Calculated properties

According to ωB97M-V//ωB97X-D3(BJ), the gas-phase ion-pair formation e⁻ + GeH2(SMe2) → GeH(SMe2)⁺ + H⁻ + e⁻ (remark: not checked against measurements) has a reaction threshold energy from thermochemistry at 0 K of 8.38 eV.

At the r2SCAN-D4//ωB97X-D3(BJ) level, dissociative electron attachment to gas-phase Sr(O2CH)2 forming O2CH⁻ and Sr(O2CH) (remark: not checked against measurements) shows a reaction threshold energy from thermochemistry at 0 K of 2.13 eV.

According to B2GP-PLYP-D3(BJ)//ωB97X-D3(BJ), the SeH⁺ + H + 2e⁻ channel in electron ionization of gaseous H2Se (remark: not checked against measurements) has a reaction threshold energy from thermochemistry at 0 K of 12.92 eV.

At the r2SCAN-D4//ωB97X-D3(BJ) level, the process e⁻ + RuF(NH2) → RuF⁻ + NH2 (DEA, gas phase) (remark: not checked against measurements) shows a reaction threshold energy from thermochemistry at 0 K of 2.02 eV.

According to B2GP-PLYP-D3(BJ)//ωB97X-D3(BJ), the gas-phase dissociative ionization e⁻ + dmamp → (CH3)2NCH2C(CH3)2⁺ (rearranged) + O + 2 e⁻ (parent molecule: 1-dimethylamino-2-methyl-2-propoxyl radical) (remark: not checked against measurements) has a reaction threshold energy from thermochemistry at 0 K of 9.16 eV.

At the B2GP-PLYP-D3(BJ)//ωB97X-D3(BJ) level, electron-impact ion-pair formation from gas-phase MoF5(OH) giving MoF4(OH)⁺ and F⁻ (remark: not checked against measurements; a structure keeps a stray imaginary mode) shows a reaction threshold energy from thermochemistry at 0 K of 9.62 eV.

According to CCSD(T)//ωB97X-D3(BJ), the gas-phase dissociative ionization e⁻ + AlH(tBu) → AlH⁺ + tBu + 2 e⁻ (remark: not checked against measurements) has a reaction threshold energy from thermochemistry at 0 K of 9.70 eV.

According to ωB97M-V//ωB97X-D3(BJ), electron-impact ion-pair formation from gas-phase IrOI2 giving IrOI⁺ and I⁻ (remark: not checked against measurements; a ground state's spin is unsure; spin-contaminated) has a reaction threshold energy from thermochemistry at 0 K of 8.56 eV.